Calculated properties

With PBEsol, we obtain for monoclinic ordered Zr₀.₅Ti₀.₅Si₂ (space group C2/m, monoclinic) a density of states within about 0.4 eV of the Fermi level of 0.290 states/eV per atom.
Calculations on the (001) face of α-Sr₂VO₄ (space group I4/mmm, tetragonal) (film thickness 18.8 Å) with AM05 (remark: doubtful: it includes the strain energy of another functional's geometry) yield a surface energy of 0.69 J/m².
Calculations on tetragonal ordered Zn₀.₅Cd₀.₅S (space group P4̄m2, tetragonal) with LDA (remark: doubtful: it includes the strain energy of another functional's geometry) yield an energy of mixing from CdS and ZnS in the F-43m structure of 16.11 meV/atom.
Calculations on the (100) face of tetragonal zirconium trialuminide (film thickness 4.0 Å) with PBE yield a density of states within about 0.2 eV of the Fermi level of 0.671 states/eV per atom.